Crystal	Symmetry	Functional	Result
Sr3W2O9	R-3m, rhombohedral	HSE06	calculated energy band gap 4.0 eV
BePtBr4	C2/c	HSE06+D3	calculated minimum direct band gap 2.95 eV; calculated Eg (with SOC) 2.81 eV; mass density 5.63 g cm⁻³; E_hull (compound itself excluded from the hull) 47 meV per atom